First-principles data

[TASK] LiScAuAl (space group F-43m), (1 1 0) slab, 4.5 Å slab: ionization potential = 2.89 eV
[r²SCAN+D3(BJ)] Na2CN2 (space group C2/m), (1 0 0) slab, 14.2 Å slab: ionization potential = 4.29 eV
[DFT-HSE06] Cs2CdAsH (space group P21/m), (100) surface, 14.5 Å film: ionization potential = 2.43 eV
[DFT-HSE06] CaAg2S2 (space group P-3m1), (11-20) slab, 8.3 Å slab: ionization potential = 5.21 eV
[DFT (LDA)] CsHgFCl2 (space group P2_1/m), (0 1 0) slab, 4.5 Å slab (remark: doubtful: the cells may differ in a second way, such as a distortion that only some of them made, so their differences needn't come from the stated change): ionization potential = 6.66 eV
[HSEsol] Zr3S3Se2Te (space group Cm), free-standing 2D crystal, layer count 2 (remark: doubtful): ionization potential = 5.57 eV
[DFT-HSE06] ScCuSe2, thin (110)-oriented layer, thickness ≈ 11 Å, indices referred to the ordered cell, Te substituted for the outermost Se: ionization potential = 5.59 eV
[HISS] NaAlP2Se6, neutral Al-on-Na antisite in a sheet, 40-atom cell: ionization potential = 4.23 eV
[DFT-HSE06] BaH2TeO2F4 (space group Pmn2_1), (1 0 0) slab, 16.4 Å slab: ionization potential = 7.87 eV
[DFT-HSE06] Tl2Te3 (space group C2/c), (0 1 0) slab, 12.9 Å slab: ionization potential = 5.00 eV
[DFT-r2SCAN] Cs4RuO4 (space group I4/m), (1 0 0) slab, 17.0 Å slab (remark: not the ground state): ionization potential = 1.53 eV
[DFT-r2SCAN] Tl3ClBr2 (space group Immm), (0 0 1) slab, 13.7 Å slab: ionization potential = 5.70 eV
[WC] Al3As2Sb (space group P6_3mc), (10-10) slab, 10.7 Å slab: ionization potential = 4.79 eV
[rVV10] Re2SSeTe2 (space group P-1), free-standing 2D crystal, layer count 3: ionization potential = 5.01 eV
[DFT-PBEsol] MgZrN2 (space group I4_1/amd), (1 0 1) slab, 4.0 Å slab: ionization potential = 4.33 eV
[DFT (LDA)] beta-AgAlO2, (1 0 0) slab, 8.0 Å slab: ionization potential = 5.75 eV